Simulation summary

## OH-terminated α-cristobalite SiO2(101) with 4.9 single Si-OH groups per nm², band of the O-H stretch of weakly hydrogen-bonded OH bonded to Si (the higher in wavenumber of 2 such; one mode per cell) at the reacting site before the step O-HfI3* + NH3 → O-HfI2(NH2)* + HI (earlier: HfI4 binds at O-H and loses I as HI), 1.6 nm² supercell
PBEsol results
⟨d⟩ of the stretching bonds: 0.977 Å